Calculated properties

adsorbate-free TiN(100) versus a-Si3N4 with coverages of 4.3 NH2 nm⁻² and 4.3 NH nm⁻², initial uptake of tricarbonyl(2,3-dimethylbutadiene)ruthenium after the inhibitor trimethoxy(propyl)silane (100 Pa; a full layer wherever it stays), partial pressure of the precursor: 10 Pa | transition-state theory on optB88-vdW//r2SCAN+rVV10 (no better than guessing on published processes) (remark: r2SCAN+rVV10 missed its lab check on sticking probabilities; first steps on ideal surfaces, not a film's selectivity; one patch of a glass that a learned potential made; the limits are for a further step that takes 1 s or no time; the slab has a lower form; this approach missed its lab check on selectivity) | lower bound on log₁₀(r_TiN(100)/r_Si3N4) at 150 °C -7.1 | log10 of the TiN(100)/Si3N4 uptake rate ratio, upper limit, at 150 °C -2.1